Task: estimate the rev-vdW-DF2 result for the transition state for diffusion of P into the Si-terminated PtSi(011) surface (axes b < a < c, 1.3 P atoms/nm², between its most stable site up to 2.37 Å deep and that 2.37 to 4.73 Å deep) (remark: the saddle leads to a state with a displaced host atom).
Answer: lower of the two P vibrational frequencies perpendicular to the path (host atoms fixed) 401 cm^-1 and ν$_{⊥}$(P) (higher of two modes perpendicular to the path, fixed host) 453 cm^-1